compound; symmetry; system; functional; result; experiment
La4Cu3Bi8; P-42m; -; r²SCAN; bulk modulus K 59 GPa; -
HoAgTe2; P-42_1m; -; HSEsol; E_f -1.10 eV atom⁻¹; -
kochkarite (PbBi4Te7); P-3m1; temperature: 600, bands: hse06, doping: 20; r2SCAN's bands fitted to HSE06's (with spin-orbit coupling); E_g used (HSE06+SOC, < 0 for band overlap) 0.21 eV; -
ScTeS; Cmcm; -; r2SCAN+rVV10; total density of states (TDOS) at E_F 0.248 per eV per atom; -
Hf2B3; Cmcm; -; phonons alone in PBEsol, at 300 K; electron mean free path at 300 K 10.2 nm; -
BaCu2O2; I4_1/amd; temperature: 300; Boltzmann equation in PBEsol; "PBEsol-BTE ⟨κ_lat⟩ at 300 K 2.10 W m-1 K-1; PBEsol Boltzmann-transport lattice thermal conductivity κ_l along the lowest-κ direction at 300 K 1.79 W m-1 K-1; ratio of κ_ph in the most conductive direction to that in the least conductive (300 K, Boltzmann equation, PBEsol) 1.25; mean frequency-normalised phonon broadening at 300 K from Boltzmann transport with the PBEsol functional 5.32 %; relative contribution of phonon coherences to the lattice thermal conductivity at 300 K (BTE, PBEsol) 13.57 %"; -
orthorhombic disilver chromate; -; -; HSE; "theoretical smallest direct band-gap energy E_g,dir 2.97 eV; density 5.44 g/cm3; energy above the lowest-energy combination of other phases 16 meV/atom"; density = 5.625 g/cm³ (orthorhombic)
Sc3Si5; P-62m; -; r²SCAN; "density 3.42 g/cm3; energy above the lowest-energy combination of other phases 26 meV/atom; cohesive energy 5.05 eV atom⁻¹; total density of states (TDOS) at E_F 0.40 per eV per atom"; -
Re2N; P6_3/mmc; -; r²SCAN; "density 18.74 g/cm3; cohesive energy 6.68 eV atom⁻¹; total density of states (TDOS) at E_F 0.33 per eV per atom"; -
Sn3WO6; C2/c; -; r2SCAN, on the structure from r2SCAN+rVV10; r2SCAN electronic dielectric constant ε_∞ 5.68; -
Y5Ti3N8; R-3m; -; GGA-PBEsol; resistivity of a square wire of width 8 nm at 300 K 45.3 uOhm cm; -
Li2SrSiTe4; I-42m; -; r²SCAN; "r2SCAN Boltzmann-transport lattice thermal conductivity κ_l along the best-conducting direction at 300 K 1.42 W m-1 K-1; r2SCAN isotope effect P = (κ_pure − κ_nat)/κ_nat on the lattice thermal conductivity at 300 K 2.2 %"; -